Simulation summary

1. CrMg6S8 (Fm-3m, cubic): HSE density of states within about 0.4 eV of the Fermi level 0.288 states/eV per atom, spin polarisation near the Fermi level 43.55 %, largest spin moment on one atom 3.002 μB
2. AuPd5Sr8 (I-4, tetragonal), neutral Au self-interstitial, 28-atom cell, μi = μi(pure element): r²SCAN+D3(BJ)-ATM (remark: doubtful: the cell, or its vacuum, may be too small for this result) formation energy -0.5 eV
3. Hg2Yb (P6/mmm, hexagonal), substitutional Sc on the Yb site, 1 of 12 replaced: vdW-DF2 substitution energy 1.3 eV
4. (001) BaSiSe3 surface (C2/m, monoclinic), t_film = 21.3 Å: rev-vdW-DF2 (remark: doubtful: it includes the strain energy of another functional's geometry) surface energy 0.3 J/m2
5. Y6In3O2 (I4/mmm), (101) surface, 9.1 Å film: r²SCAN density of states within about 0.2 eV of the Fermi level 0.679 states/eV per atom
6. CoTiSi (P31m, trigonal), substitutional W on the Si site (next to 6 Co and 3 Ti), 1 of 9 replaced: LDA (remark: doubtful: it includes the strain energy of another functional's geometry) substitution energy 3.2 eV
7. Ir2TiScLa (I-4m2, tetragonal), substitutional Zr on the Sc site, 1 of 5 replaced: PET-OMAD-S (machine-learned potential) substitution energy 0.1 eV
8. Nb4Pb2SrBa2O15 (P3m1, trigonal): r²SCAN (remark: doubtful) mean electron effective mass 0.90 m_e
9. Bi2In2Cu (C2/c, monoclinic): r²SCAN lattice constant a 6.453 Å, lattice constant b 12.32 Å, lattice constant c 6.428 Å
10. (10-10) SnNiLa3 surface (P63/mmc, hexagonal), t_film = 19.2 Å: HISS theoretical band gap 0.0 eV
11. Au3Ca3PSb2 (P-62m, hexagonal): GGA-PBEsol elastic constant C44 31.45 GPa, highest zone-centre vibration of the computed cell 250.6 cm⁻¹, Poisson's ratio (Hill average) 0.313, longitudinal speed of sound in a polycrystal 3.710 km/s, transverse speed of sound in a polycrystal 1.935 km/s, elastic Debye temperature 229.9 K
12. half-Heusler yttrium palladium bismuthide (F-43m, cubic), neutral Y on the Bi site, supercell size: 24 atoms: WC theoretical gap between filled and empty levels 0.000 eV
13. LaGa2Al2 (I4/mmm), Ba substituting for La, 1 in 9: r²SCAN density of states within about 0.4 eV of the Fermi level 0.416 states/eV per atom
14. Co2TaP2 (P-3m1, trigonal): r²SCAN+SOC density of states within about 0.4 eV of the Fermi level 0.532 states/eV per atom
15. B2 CoFe (Pm-3m), Cd substituting for Co, 1 in 16: r²SCAN density of states within about 0.4 eV of the Fermi level 0.438 states/eV per atom, spin polarisation near the Fermi level -41.81 %, net spin moment of the cell 75.36 μB, largest spin moment on one atom 3.110 μB
16. Sb2Te2O7 (C2/m): MACE-MPA-0+D3(BJ) (machine-learned potential) highest zone-centre vibration of the computed cell 679.9 cm⁻¹